formula & symmetry & system & theory & remark & result & expt. \\
\hline
Fe4SbAs & Imma, No. 74 & - & N12 & doubtful: it relaxed to a cell whose proportions differ from the given one's by over 8% & DOS near EF (about ±0.4 eV) 1.114 states/eV per atom; spin polarization near the Fermi level -49.49 %; largest local magnetic moment (spin contribution) 1.704 μ_B; formation energy referenced to the P4/nmm phases of Fe2As and Fe2Sb 71.22 meV/atom & - \\
Ag3AlGa2O6 & C2/m, No. 12 & - & PBEsol & - & isotropic shear modulus μ (Hill approximation) 54.14 GPa; isotropic Young's modulus in the Voigt–Reuss–Hill (VRH) scheme 146.0 GPa; maximum phonon frequency at Γ (simulation cell) 665.8 cm^-1; formation energy referenced to the R-3m phases of AgAlO2 and AgGaO2 3.984 meV/atom; Poisson's ratio (Voigt–Reuss–Hill average) 0.349; longitudinal wave speed cL in a polycrystal 5.770 km/s & - \\
KInCl3 & R3 & - & MACE-MPA-0 (machine-learned potential) & - & elastic tensor component C44 8.25 GPa; Poisson's ratio (Voigt–Reuss–Hill average) 0.334; longitudinal wave speed cL in a polycrystal 3.017 km/s; transverse sound velocity vt of the polycrystalline aggregate 1.507 km/s; Debye temperature ΘD from the average sound velocity 155.9 K & - \\
CsRb3C4N4 & Fmm2, No. 42 & - & N12 & - & isotropic shear modulus μ (Hill approximation) 4.35 GPa; isotropic Young's modulus in the Voigt–Reuss–Hill (VRH) scheme 11.67 GPa; formation energy referenced to the Pmmn phases of RbCN and CsCN 3.347 meV/atom; Poisson's ratio (Voigt–Reuss–Hill average) 0.342; longitudinal wave speed cL in a polycrystal 2.716 km/s; transverse sound velocity vt of the polycrystalline aggregate 1.329 km/s & - \\
Sn3Si5GeC3 & Cm, No. 8 & +1.5% biaxial strain parallel to (001) & HSE06 & - & theoretical band gap 0.20 eV & - \\
InGa2AlSb4 & P-42m, No. 111 & - & HSE06 & - & theoretical band gap 0.77 eV & - \\
MoAg2Cu & I4/mmm & - & r²SCAN & - & DOS near EF (about ±0.2 eV) 0.977 states/eV per atom; ⟨vF⟩ 2.413 10⁵ m/s; isotropic shear modulus μ (Hill approximation) 46.55 GPa; isotropic Young's modulus in the Voigt–Reuss–Hill (VRH) scheme 127.2 GPa; elastic tensor component C11 183.2 GPa; elastic tensor component C12 148.1 GPa & - \\
Mo2WB6 & R-3m, No. 166 & - & PBEsol & - & Debye temperature ΘD from the average sound velocity 643.0 K & - \\
In3Ga2P3Sb2 & R3m, No. 160 & under uniaxial strain of +2% in the [1-100] direction & HSE06 & - & V/N 27.2 Å^3/atom & - \\
CaMg5Se6 & C2/m, No. 12 & -1% biaxial strain parallel to (100) & r²SCAN & - & V/N 21.1 Å^3/atom & - \\
Ca4B2O6BrCl & P3m1 & - & PBEsol & - & ΔEf -2.81 eV per atom & - \\
Rh3Ga2Al & P4/mmm & on the lattice of Co3Ga2Al & r²SCAN & - & DOS near EF (about ±0.2 eV) 0.241 states/eV per atom & - \\
Ga4In2N2Sb3As & P1, No. 1 & - & HSE06 & - & theoretical band gap 0.00 eV & - \\
potassium iodate & R3c, No. 161 & - & r²SCAN & - & unit-cell edge length a 6.292 Å; c 15.55 Å; theoretical density 3.998 g/cm3; average nearest-neighbor distance ⟨dNN⟩ 2.018 Å & KIO3 (monoclinic): density = 3.93 g/cm³ (305 K) \\
In3Bi2 & P-3m1, No. 164 & - & SOGGA11 & - & V/N 32.2 Å^3/atom & - \\
CdZn4S4Se & Imm2, No. 44 & - & PBEsol & - & direction-averaged hole mass mh (harmonic mean) 0.346 mₑ; isotropic shear modulus μ (Hill approximation) 28.89 GPa; isotropic Young's modulus in the Voigt–Reuss–Hill (VRH) scheme 76.44 GPa; Poisson's ratio (Voigt–Reuss–Hill average) 0.323; longitudinal wave speed cL in a polycrystal 4.886 km/s & - \\
BeCN2 & I-4m2, No. 119 & - & GW (G0W0@HSE06) & - & theoretical smallest direct gap 6.737 eV & - \\
Rb2LaBiTe4 & P2/m, No. 10 & - & r2SCAN+D4 & - & ΔEf -1.22 eV per atom & - \\
Zr8Co2NiPd & P422, No. 89 & - & AM05 & - & DOS near EF (about ±0.4 eV) 1.200 states/eV per atom & - \\
wurtzite beryllium sulfide & - & +1.5% equibiaxial strain in (11-20), other strain components zero & SCAN0 & - & theoretical smallest direct gap 7.275 eV; total energy per atom referenced to zero strain 5.109 meV/atom; direction-averaged in-plane stress σip (positive for tension) 3.699 GPa & - \\
B4P2AsSb & Amm2, No. 38 & under 7.5 GPa & PBEsol & - & lowest q = 0 optical phonon frequency ν_opt (minus sign if imaginary) 108.1 cm^-1; Tr(κL)/3 at 300 K 242.7 W/m·K; Tr(κL)/3 at 300 K with zero isotopic mass variance 288.8 W/m·K & - \\
NbAuAl & P63/mmc & - & r²SCAN & without LO-TO splitting & highest optical phonon frequency at Γ 328 cm^-1 & - \\
1T-HfS2 & P-3m1 & +0.75% biaxial strain in the (0001) plane & rev-vdW-DF2 & - & total energy per atom referenced to zero strain 1.149 meV/atom; direction-averaged in-plane stress σip (positive for tension) 1.229 GPa & - \\
Ga4AsBi3 & P-43m, No. 215 & - & HISS & - & bulk modulus K 53 GPa & - \\